Calculated properties

| Compound | Symmetry | Case | Method | Remark | Result |
|---|---|---|---|---|---|
| Bi5SbS3Te6 | - | neutral V_{S} defect (site 1 of 3) in a sheet, calculated in a cell of 30 atoms | r2SCAN+D3(BJ)-ATM | doubtful: the cells may differ in a second way, such as a distortion that only some of them made, so their differences needn't come from the stated change | valence band maximum below the vacuum level 5.0 eV |
| (100)-oriented Pd2CuIn surface | I4/mmm, No. 139 | t_film = 4.1 Å | optB88-vdW | doubtful | density of states N(E) averaged over approximately EF ± 0.2 eV 0.402 states/eV per atom |
| ordered NbPdSi0.25Ge0.75 | Pm, No. 6 | - | r²SCAN | - | density ρ 9.214 g cm⁻³; mean nearest-neighbour distance 2.526 Å; lattice parameter a 6.541 Å; unit cell dimension b 3.787 Å; c 7.591 Å; interaxial angle β in the conventional cell 90.07 ° |
| CaMgP2Se6 | - | neutral Se vacancy in a sheet, 30-atom cell | GGA-PBEsol | doubtful | valence band maximum below the vacuum level 6.2 eV |
| TiNiCu4Al2 | Pmmm | Ge substituting for Al (next to 2 Al, 8 Cu and 2 Ti), under +1% of biaxial strain in the (010) plane ({100} on the underlying tetragonal axes), 25% Ge | MS-B86bl | - | density of states N(E) averaged over approximately EF ± 0.4 eV 0.547 states/eV per atom |
| TaNiAl2 | P4/mmm | (110) surface, 6.0 Å film | HSE03+SOC | - | density of states N(E) averaged over approximately EF ± 0.2 eV 0.526 states/eV per atom |
| CaCu3PdZn2 | Fmm2, No. 42 | - | PET-OMAD-S (machine-learned potential) | - | average volume per atom 15 Å³ per atom |
| CaAgGe2 | P2_1/m, No. 11 | - | PET-OMat-S (machine-learned potential) | - | average volume per atom 22 Å³ per atom |
| (010)-oriented Cr5Al surface | Cmmm, No. 65 | t_film = 12.1 Å | BLYP | doubtful: it includes the strain energy of another functional's geometry | surface energy σ 2.3 J/m² |
| YAlN2 | P-4m2, No. 115 | neutral V_{Y} defect, calculated in a cell of 32 atoms | mBJ | - | net spin magnetic moment per cell 3 μ_B; maximum local spin moment 0.515 μ_B |
| La8As3P3N | R-3m, No. 166 | - | r2SCAN+D3(BJ)-ATM | - | density of states N(E) averaged over approximately EF ± 0.4 eV 0.541 states/eV per atom |
| 6R-tantalum disulphide | - | Si_{S} defect (site 3 of 4), 1/16 substitution | r2SCAN+D3(BJ)+SOC | - | density of states N(E) averaged over approximately EF ± 0.4 eV 0.512 states/eV per atom |